ordered Mg₀.₂₅Cd₀.₇₅O in Pmmm, No. 47, +3% biaxial strain in the (001) plane | HSE06 (remark: doubtful: two programs disagree under PBEsol) | E(ε) − E(0) 15.61 meV/atom
Al3 As3 B5 N5 in P3m1, No. 156 | OFR2 | density of states within about 0.4 eV of the Fermi energy 0.283 states/eV per atom